Calculated properties

At the HSE06 level, Li4OBr2 (I4/mmm) (+2% biaxial strain in the (110) plane) shows a cell volume per atom of 15.5 Å3/atom.